Computed values

Task: estimate the DFT (r2SCAN) result for orthorhombic NbPdAgO4 (space group Pmna, #53).
Answer: energy of formation -1.59 eV per atom

Task: estimate the DFT (r2SCAN) result for rhombohedral Ni4HgTl3O14 (space group R-3m, #166).
Answer: density 9.03 g/cm³, energy above competing phases 40 meV/atom and cohesive energy 3.72 eV/atom

Task: estimate the hybrid DFT (HSE06) result for hexagonal Si2Te3 (space group P6_122, #178).
Answer: calculated least direct gap 2.27 eV and calculated band gap with spin-orbit coupling 2.12 eV
Experimentally, Si2Te3 (P-31c) has a band gap of 2.2 eV. Experimentally, Si2Te3 (hexagonal, P-31c) has a band gap of 1.89 eV.

Task: estimate the r²SCAN+U+rVV10 result for SnVF4 (space group C2/m) (remark: the magnetic order is undecided).
Answer: largest atomic moment 1.77 μB, magnetisation 0.27 T, size of the spin polarisation at Fermi level 66 % and lead of parallel spins over the best other order 2 meV per magnetic atom

Task: estimate the DFT (r2SCAN) result for SnAs4 (space group I41/a).
Answer: density 5.57 g/cm³, energy above competing phases 263 meV/atom, cohesive energy 2.70 eV/atom and states at Fermi level 0.28 per eV per atom

Task: estimate the DFT (r2SCAN) result for monoclinic AlCoNa2O4 (space group P2/m, #10).
Answer: calculated band gap 1.86 eV

Task: estimate the DFT (r2SCAN) result for cubic Al3Mn (space group Pm-3m, #221).
Answer: volume 14.8 Å³ per atom

Task: estimate the DFT (r2SCAN) result for monoclinic Ga2BeMn9Ti6 (space group C2, #5).
Answer: shear modulus 73 GPa and Young's modulus 169 GPa

Task: estimate the DFT (r2SCAN) result for monoclinic Ni2Mn5VTi2Zr2 (space group Cm, #8).
Answer: shear modulus 75 GPa and Young's modulus 179 GPa

Task: estimate the DFT (r2SCAN) result for Fe5Sn (space group P-3m1).
Answer: bulk modulus 147 GPa

Q: What does r²SCAN+rVV10 give for orthorhombic Cu4NiP2 (space group Cmcm, #63)?
A: The energy of formation is -0.16 eV per atom.

Task: estimate the DFT (r2SCAN) result for ScNi2B2C (space group I4/mmm).
Answer: net moment 0.00 μB per atom